Computed values

crystal; space group; case; functional; remark; result
OH-terminated amorphous InGaZnO4 (6.9 OH nm⁻²); -; band of the symmetric C-H stretch of CH3 bonded to C (3 modes per cell) at the reacting site before the step O-H* + O-SiH2(NHtBu)* → (O)2SiH2* + tBuNH2 (earlier: SiH2(NHtBu)2 binds at O-H and loses NHtBu as tBuNH2), supercell cross-section 1.2 nm²; PBEsol; "such values missed their lab check in r2SCAN+rVV10; one small patch, and a learned potential made the glass"; intensity-weighted average harmonic wavenumber 2933 cm^-1
beta-Si3N4; P63/m; O on N's site next to a vacancy of N, on the N site with 3 Si neighbours at a mean 1.73 Å and the N site with 3 Si neighbours at a mean 1.74 Å, net spin 0 μB at charge +2 and 1 μB at charge +1, in a metastable form at charge +1; HISS; "one charge is never the lowest (negative U); the pair isn't bound at some charges; such values missed their lab check"; "free-to-bound emission linewidth at 0 K (electron capture in charge state +2) 0.57 eV; 0 K emission peak width (FWHM) for capture of a VBM hole by the +1 charge state 0.57 eV"
amorphous InZnO_x (In/Zn = 1/1); -; "O atom (neighbours Zn at 1.92 Å (which has 4 O), Zn at 2.07 Å (4 O), In at 2.11 Å (5 O), In at 2.43 Å (5 O); 2.37 Å from the defect) at interstitial H (charge -1; as H on metal; nearest metals In at 1.8 Å, In at 1.9 Å, Zn at 2.9 Å, Zn at 3.0 Å and Zn at 3.2 Å)"; HSE06 on r2SCAN geometries; "such values missed their lab check; a learned potential made the glass; usually not the lowest form at this charge"; "¹⁷O QCC (C_Q) 5.16 MHz; asymmetry ηQ of the quadrupole coupling tensor 0.70"
Si(100)-(2×1) with the dangling bond of every dimer atom saturated by one F; -; "O atom (in CO2; bonded to C) of reacted CO2 (inserted into a surface Si-Si bond), surface coverage 0.85 nm⁻²"; PBEsol ΔSCF on r2SCAN+rVV10 geometries; "not checked against measurements; other products may be lower; less sure, as electrons probably drifted into a level that the hole pulls down"; O 1s binding energy shift relative to O bonded to C in gas-phase CO2 -4.19 eV
monoclinic ZrO2; P21/c; Ge_Zr–O_i pair, charge +1, spin 1/2, about C1 symmetry, nucleus: O with 1 Ge at 1.86 Å and 2 Zr at 2.08 to 2.19 Å, 3.33 Å from the atom with the most spin; HSE06; -; site-projected net spin of p character (PAW sphere) 0.034 electrons
Ru; Fm-3m; under (001)[110] shear, all other stress components relaxed; r²SCAN; past the first instability in r2SCAN; "change in volume when sheared to 7% strain 0.5 %; change in volume when sheared to 10.5% strain 1.0 %; change in volume when sheared to 14% strain 1.7 %; change in volume when sheared to 17.5% strain 2.6 %; change in volume when sheared to 21% strain 3.6 %; change in volume when sheared to 24.5% strain 4.6 %"
Cu; Fm-3m; substitutional Mo-Mo pair on Cu sites, 108 atoms in the defect-free supercell; r²SCAN; -; Mo–Mo separation in the most stable configuration found 2.37 Å
4H-SiC; P63mc; C on Si's site next to interstitial C, 4H polytype, charge -1, spin 1/2, on the quasi-cubic site of Si, about Cs symmetry, nucleus: C with 4 Si at 1.86 to 1.89 Å, 4.29 Å from the atom with the most spin, mean of 2 alike; DD-PBE0 on HSE06 geometries; -; "¹³C isotropic hyperfine parameter a_iso 10.7 MHz; anisotropic ¹³C HFC A_aniso (A∥ = A_iso + 2A_aniso) 1.07 MHz; Voronoi atomic spin population ρ 0.011 electrons"
amorphous InZnO_x (In/Zn = 1/5); -; In atom (bonded to 5 O at 2.07 to 2.28 Å), quenched, defect-free, sample ID 4; HSE06 on r2SCAN geometries; "such values missed their lab check, which had only other elements; a learned potential made the glass; the sign means little, as η is near 1"; ¹¹⁵In quadrupolar coupling constant C_Q -98 MHz
a single Ge adatom on Pd(111); -; -; RPBE; "the same calculation in r2SCAN+rVV10 missed its lab check on barriers; the slab's magnetism may be an artefact"; activation energy for adatom hopping along the easiest direction 0.198 eV
bilayer of SnSSe (Se-Sn-S from the bottom) on ZrS2 in AbC AcB stacking; -; site letters run upward, cations lowercase and anions uppercase, layers constrained to equal in-plane lattice constants; optB86b-vdW; "not checked against measurements; sensitive to the choice of valence shells"; interlayer gap Δz between the interfacial atomic planes 2.996 Å
nitrided SiO2 on the polar faces of 4H-SiC; -; "added Al atom (bonded to 3 C at 1.91 to 1.92 Å; 3.5 Å into the 4H-SiC from the interface at the Si face (0001) of 4H-SiC) at Al on Si's site with added H (charge 0; 1.5 Å into the 4H-SiC from the interface at the Si face (0001) of 4H-SiC) in a stack"; PBEsol ΔSCF on HSE06 geometries; "atoms' shifts narrowly missed their lab check; one small model of the interface"; Al 2p XPS peak position in binding energy (4H-SiC VBM at zero, calibrated to one measured peak) 72.66 eV
otherwise H-covered Ge(001)-2×1; -; "reaction Si2H5* + H* → SiH2* + SiH4(g) (elimination from an adsorbed fragment; the group's SiH3 leaves with the other site's H, and its Si atom bonds to that site) at neighbouring atoms of two dimers in one row (Ge-Si2H5 and Ge-H), 2.56 nm² cell"; r2SCAN+rVV10; "not checked against measurements; a lower path may exist"; "activation energy 2.51 eV; barrier for the back reaction of the adsorbed products 1.62 eV"
clean (111) surface of iridium; -; "O atom (bonded to C; O-C 1.18 Å; one of 4 alike) of intact adsorbed dicobalt hexacarbonyl tert-butylacetylene, surface coverage 0.63 nm⁻²"; PBEsol ΔSCF on r2SCAN+rVV10 geometries; "not checked against measurements; partly dissociated, with a bond stretched by over 18%; at best metastable, as a reacted form is lower"; ΔEB(O 1s) + Φ(adsorbate-free surface), relative to gaseous Co2(CO)6(HC≡CtBu), O bonded to C -2.87 eV
atomic I adsorbed on Si-terminated MnP-type RhSi(011) (axes b < a < c) precovered with 8.8 I per nm²; -; 1.58 nm² cell; r2SCAN+rVV10//rev-vdW-DF2; "the same calculation in rev-vdW-DF2 missed its lab check on clean surfaces; the layer rearranges into a higher form than its reference, and a lower one may exist"; "adsorption energy E_ads (negative = bound) -0.90 eV; shift in adsorption energy vs. the clean surface (positive if weaker) 1.69 eV"
substrate-free HfO2 film with a thickness of 8 cation layers, cut parallel to the (011) plane of the polar Pca21 crystal; -; polar axis along c, clean surfaces; r2SCAN+rVV10; "not checked against measurements; includes the effect of the field from its faces' net charge; it may have no barrier to the lower form; only metastable"; "half the slab's total excess 2D stress along the 5.22 Å lattice vector (tensile positive) -2.29 N/m; surface excess stress per side of the slab, at right angles to the 5.22 Å cell axis (negative if compressive) 2.32 N/m; magnitude of the shear component of the excess stress per face along the 5.22 Å axis 2.46 N/m"
HfO2/SiO2 on Si0.5Ge0.5(001) pseudomorphically strained to Si; -; "O atom (bonded to 2 Si at 1.62 to 1.69 Å with an angle of 141°; 3.4 Å from the defect's centre; 1.0 Å into the amorphous SiO2 from the Si0.5Ge0.5/SiO2 interface at the channel's upper face) at a Si dangling bond (backed by two Si and one Ge) (charge -1; 0.2 Å into the Si0.5Ge0.5 from the Si0.5Ge0.5/SiO2 interface at the channel's upper face) in a stack"; HSE06 ΔSCF; "atoms' shifts narrowly missed their lab check; one small model of the interface; the alloy is an ordered stand-in"; ΔBE (O 1s, same atom, with defect minus without) -0.52 eV
vapor-phase conversion of MoCl4 and GeH3 into MoCl3 and GeH3Cl by an abstraction mechanism; -; -; r2SCAN-D4//ωB97X-D3(BJ); the same calculation in ωB97M-V missed its lab check on activation energies; enthalpic barrier on the quartet potential energy surface at 298 K with respect to infinitely separated reactants -14.1 kJ/mol
amorphous In-Ga oxide (In:Ga = 1:2); -; O atom (bonded to 3 In and 1 Ga at 1.93 to 2.35 Å), defect-free, quenched sample 3; r²SCAN; "such values missed their lab check; a learned potential made the glass; the sign means little, as η is near 1"; "¹⁷O QCC (C_Q) 1.30 MHz; asymmetry ηQ of the quadrupole coupling tensor 0.94"
adsorbed SiH3 on tetragonal MoSi2(112) (Si termination, 5.6 I/nm² preadsorbed); -; cell cross-section 1.24 nm^2; rev-vdW-DF2; "this method missed its lab check on clean surfaces; the surface itself rearranges; the search may have missed a lower arrangement of the layer"; "ΔEf [SiH4(g)/H2(g) reference] -0.11 eV; shift in adsorption energy vs. the clean surface (positive if weaker) 0.67 eV"
an extra Br atom in amorphous W2N; -; mean over cells; r²SCAN; "not checked against measurements; the glass itself settled at a site, which makes this unsure; a most stable site has a host atom moved to another place, and a lower one may have been missed; a site's energy may be too low, if the glass itself settled; a learned potential made the glass"; ΔE_ZPE for the solution energy at the most stable site from Br2(g) 0.02 eV
gas-phase dissociation TePhCl⁻ → TePh⁻ + Cl; -; -; ωB97M-V//ωB97X-D3(BJ); not checked against measurements; D(0 K) 2.20 eV
amorphous InGaO_x (In/Ga = 1/5); -; "In atom (with a share of the trapped electrons; neighbours O at 2.15, 2.16, 2.19 and 2.27 Å; nearest metal Ga at 2.65 Å; 1.77 Å from the defect) at an O vacancy holding one H (charge -1; as H on metal; the missing O was bonded to 1 In and 2 Ga; nearest metals Ga at 1.7 Å, In at 1.8 Å, Ga at 2.2 Å, Ga at 3.2 Å and Ga at 3.3 Å)"; HSE06 ΔSCF on r2SCAN geometries; "not checked against measurements; a learned potential made the glass; metals trap two of the electrons, and in HSE06 such forms are almost never as stable as charge +1; without the cell's charged background, about 0.2 eV higher per unit of positive charge"; In 3d chemical shift in binding energy, referenced to the average of all In sites in the defect-free film -0.38 eV
bcc Mo Σ13 (431)[-111] symmetric tilt grain boundary containing Pd; -; solute on the Mo site 2.9 Å away from the interface plane, boundary area of 1.01 nm² per solute atom; r²SCAN; this method missed its lab check; energy change on moving the solute from a substitutional site in bulk Mo to the segregation site -0.21 eV